First-principles data

Mn2O5V (#15) / r²SCAN+U / largest atomic magnetic moment: 4.11 μ_B / Js: 0.00 T / energetic preference for ferromagnetism over the lowest-lying alternative ordering: -12 meV per magnetic atom
O6ScV2 (#14) / r²SCAN+U (remark: the magnetic order is undecided) / largest atomic magnetic moment: 0.71 μ_B / Js: 0.13 T / energetic preference for ferromagnetism over the lowest-lying alternative ordering: 1 meV per magnetic atom
BMn6Si2 (#189) / DFT (r2SCAN) / largest atomic magnetic moment: 2.65 μ_B / Js: 1.50 T
Fe3Li4Mn3O16Sb2 (#1) / r²SCAN+U / largest atomic magnetic moment: 3.97 μ_B / Js: 0.12 T / energetic preference for ferromagnetism over the lowest-lying alternative ordering: -30 meV per magnetic atom